First-principles data

[Ce(NO3)(OH)(H2O)6]²⁺ dissolved in water, distorted capped square antiprismatic, singlet, ligand bound by 2 O; ligand, in any protonation state: nitrate by ωB97M-V/SMD//B3LYP-D4 with no outer waters -> orbital energy of the HOMO -11.154 eV, lowest unoccupied MO energy (orbital may be spatially diffuse) -2.302 eV, continuum solvation energy -1015.5 kJ mol⁻¹, dipole moment about the center of mass 20.85 D
[TiO(C6H5O)(OH)3]²⁻(aq), distorted square pyramidal, singlet, ligand bound by 1 phenolic O; ligand, in any protonation state: phenolate by ωB97M-V/SMD//B3LYP-D4 with no outer waters -> orbital energy of the HOMO -7.872 eV, lowest unoccupied MO energy (orbital may be spatially diffuse) 0.930 eV, continuum solvation energy -862.7 kJ mol⁻¹, dipole moment about the center of mass 15.71 D
aqueous [Ru(C3H2O4)3]³⁻ ion, octahedral, doublet, ligand bound by 6 carboxyl O; ligand, in any protonation state: malonate by ωB97M-V/SMD//B3LYP-D4 with no outer waters -> orbital energy of the HOMO -8.425 eV, lowest unoccupied MO energy (orbital may be spatially diffuse) -0.323 eV, continuum solvation energy -1381.9 kJ mol⁻¹, dipole moment about the center of mass 4.97 D
[Pt(C2H7NO)2]²⁺ dissolved in water, square planar, singlet, ligand bound by 2 alcohol OH and 2 amine N, protonated at coordinated alcohol O ×2; ligand, in any protonation state: ethanolamine by ωB97M-V/SMD//B3LYP-D4 with no outer waters -> orbital energy of the HOMO -9.900 eV, lowest unoccupied MO energy (orbital may be spatially diffuse) 0.659 eV, continuum solvation energy -818.6 kJ mol⁻¹, dipole moment about the center of mass 2.90 D
[Ni(C5H7O2)2(H2O)2] dissolved in water, octahedral, triplet, ligand bound by 4 carbonyl O; ligand, in any protonation state: acetylacetonate by ωB97M-V/SMD//B3LYP-D4 with no outer waters -> orbital energy of the HOMO -8.551 eV, lowest unoccupied MO energy (orbital may be spatially diffuse) 0.737 eV, continuum solvation energy -85.9 kJ mol⁻¹, μ 1.39 D
aqueous [In(C6H18N4)(H2O)2]³⁺, distorted octahedral, singlet, ligand bound by 4 amine N; ligand, in any protonation state: triethylenetetramine by ωB97M-V/SMD//B3LYP-D4 with no outer waters -> orbital energy of the HOMO -10.679 eV, lowest unoccupied MO energy (orbital may be spatially diffuse) 0.140 eV, continuum solvation energy -1684.0 kJ mol⁻¹, dipole moment about the center of mass 6.80 D
[HgBr(H2O)4]⁺ cation in water, distorted SPY-5, singlet by ωB97M-V/SMD//B3LYP-D4 with no outer waters -> orbital energy of the HOMO -10.200 eV, lowest unoccupied MO energy (orbital may be spatially diffuse) -0.363 eV, continuum solvation energy -339.4 kJ mol⁻¹, dipole moment about the center of mass 12.21 D
[Cu(C6H18N4)(H2O)]²⁺ dissolved in water, square pyramidal, doublet, ligand bound by 4 amine N; ligand, in any protonation state: triethylenetetramine by ωB97M-V/SMD//B3LYP-D4 with no outer waters -> orbital energy of the HOMO -9.199 eV, lowest unoccupied MO energy (orbital may be spatially diffuse) -0.227 eV, continuum solvation energy -767.5 kJ mol⁻¹, dipole moment about the center of mass 4.38 D